| Crystal | Symmetry | Theory | Result |
|---|---|---|---|
| hexagonal ZrFeP | P-62m, hexagonal | DFT (r2SCAN) | nearest neighbours (Fe–P) 2.40 Å; nearest neighbours (Zr–P) 2.64 Å |
| tetragonal Fr2USe4 | I4/mmm, tetragonal | r2SCAN+rVV10 | nearest neighbours (U–Se) 2.60 Å; nearest neighbours (Fr–Se) 3.73 Å |
| monoclinic Mg3Cu4Zn2 | C2/m, monoclinic | DFT (r2SCAN) | nearest neighbours (Cu–Zn) 2.45 Å; nearest neighbours (Mg–Cu) 2.88 Å |
| tetragonal Zr2WNi | P4/mmm, tetragonal | DFT (r2SCAN) | nearest neighbours (Zr–Ni) 2.83 Å; nearest neighbours (Zr–W) 2.85 Å |
| tetragonal Zr2Pd2InSb | I-42d, tetragonal | DFT (r2SCAN) | nearest neighbours (Pd–Sb) 2.73 Å; nearest neighbours (Zr–Pd) 2.74 Å; nearest neighbours (Pd–In) 2.78 Å |
| orthorhombic Cs2MgSn3Se8 | P212121, orthorhombic | r2SCAN+rVV10 | nearest neighbours (Sn–Se) 2.48 Å; nearest neighbours (Mg–Se) 2.56 Å; nearest neighbours (Cs–Se) 3.67 Å |
| orthorhombic BaSr2Ga2 | Cmc21, orthorhombic | r2SCAN+rVV10 | nearest neighbours (Ga–Ga) 2.65 Å; nearest neighbours (Sr–Ga) 3.27 Å; nearest neighbours (Ba–Ga) 3.36 Å |
| monoclinic C3H7N3O3S | P21/c, monoclinic | r2SCAN+rVV10 | nearest neighbours (H–N) 1.04 Å; nearest neighbours (C–H) 1.08 Å; nearest neighbours (C–N) 1.31 Å; nearest neighbours (O–S) 1.46 Å |
| tetragonal ScTi2TaC4 | I4/mmm, tetragonal | DFT (r2SCAN) | nearest neighbours (Ta–C) 2.17 Å; nearest neighbours (Sc–C) 2.21 Å; nearest neighbours (Ti–C) 2.22 Å |
| rhombohedral Sc2Zn15Ga2 | R-3m, rhombohedral | DFT (r2SCAN) | nearest neighbours (Zn–Zn) 2.47 Å; nearest neighbours (Ga–Ga) 2.53 Å; nearest neighbours (Sc–Ga) 2.96 Å |
| tetragonal SrRhO3 | I4/mcm, tetragonal | DFT (r2SCAN) | nearest neighbours (Rh–O) 1.98 Å; nearest neighbours (Sr–O) 2.49 Å |
| tetragonal Ti2Fe2Cu2GaAl | P-4m2, tetragonal | DFT (r2SCAN) | nearest neighbours (Cu–Al) 2.57 Å; nearest neighbours (Ti–Cu) 2.57 Å; nearest neighbours (Ti–Fe) 2.57 Å; nearest neighbours (Fe–Ga) 2.58 Å |
| tetragonal Fr2EuCl4 | I4/mmm, tetragonal | r2SCAN+rVV10 | nearest neighbours (Eu–Cl) 2.78 Å; nearest neighbours (Fr–Cl) 3.46 Å |
| Tl2HgGeSe4 | I-42m | r2SCAN+rVV10 | nearest neighbours (Ge–Se) 2.38 Å; nearest neighbours (Hg–Se) 2.71 Å; nearest neighbours (Tl–Se) 3.31 Å |
| monoclinic NaCuCdSe2 | P2/c, monoclinic | DFT (r2SCAN) | nearest neighbours (Cu–Se) 2.24 Å; nearest neighbours (Cd–Se) 2.73 Å; nearest neighbours (Na–Se) 3.02 Å |
| K3LiHg2F9 | P-3m1 | DFT (r2SCAN) | nearest neighbours (Li–F) 2.02 Å; nearest neighbours (Hg–F) 2.17 Å; nearest neighbours (K–F) 2.91 Å |
| trigonal SrAu8Bi3 | P3m1, trigonal | DFT (r2SCAN) | nearest neighbours (Au–Au) 2.82 Å; nearest neighbours (Au–Bi) 3.12 Å; nearest neighbours (Sr–Au) 3.31 Å |
| Hf3Au2Al4 | C2/m | DFT (r2SCAN) | nearest neighbours (Au–Al) 2.53 Å; nearest neighbours (Hf–Al) 2.91 Å |
| rhombohedral Na2PbHgBr6 | R3, rhombohedral | r2SCAN+rVV10 | nearest neighbours (Hg–Br) 2.76 Å; nearest neighbours (Na–Br) 2.87 Å; nearest neighbours (Pb–Br) 2.95 Å |
| orthorhombic Sn2TeSe2 | Immm, orthorhombic | r2SCAN+rVV10 | nearest neighbours (Sn–Se) 2.78 Å; nearest neighbours (Sn–Te) 2.99 Å |
| monoclinic AlNb(PO4)2(SO4) | Cc, monoclinic | DFT (r2SCAN) | nearest neighbours (S–O) 1.45 Å; nearest neighbours (P–O) 1.49 Å; nearest neighbours (Al–O) 1.84 Å; nearest neighbours (Nb–O) 1.89 Å |
| monoclinic W4O4(PO4)5 | Cc, monoclinic | r2SCAN+U | nearest neighbours (P–O) 1.50 Å; nearest neighbours (W–O) 1.68 Å |
| rhombohedral La6CoRh | R-3, rhombohedral | DFT (r2SCAN) | nearest neighbours (La–Co) 2.77 Å; nearest neighbours (La–Rh) 2.87 Å |
| monoclinic Sc8C3Se2 | C2/m, monoclinic | DFT (r2SCAN) | nearest neighbours (Sc–C) 2.28 Å; nearest neighbours (Sc–Se) 2.65 Å |